Q: What does r2SCAN+rVV10 give for orthorhombic AmGa$_{2}$Se$_{4}$ (Cccm, orthorhombic)?
A: The distance to the next valence band of its spin is 0.00 eV.

Q: What does r2SCAN give for orthorhombic PdMgF$_{4}$ (Cmmm, orthorhombic)?
A: The distance to the next valence band of its spin is 0.09 eV.

Q: What does r2SCAN+rVV10 give for (NO2)RuF6 (Cmmm)?
A: The distance to the next valence band of its spin is 0.00 eV.

Task: estimate the r2SCAN result for SrMnPoO6 (P312).
Answer: distance to the next valence band of its spin 0.07 eV

Task: estimate the r2SCAN result for monoclinic CuBiF$_{5}$ (C2/c, monoclinic).
Answer: distance to the next valence band of its spin 0.00 eV

Q: What does r2SCAN give for cubic Cr$_{4}$InCuS$_{8}$ (F-43m, cubic)?
A: The distance to the next valence band of its spin is 0.00 eV.

Task: estimate the r2SCAN+rVV10 result for monoclinic PuYRb$_{2}$Te$_{4}$ (P2/m, monoclinic).
Answer: distance to the next valence band of its spin 0.08 eV

Q: What does r2SCAN+U give for trigonal NiHg$_{2}$Rb$_{3}$F$_{9}$ (P-3m1, trigonal)?
A: The distance to the next valence band of its spin is 0.21 eV.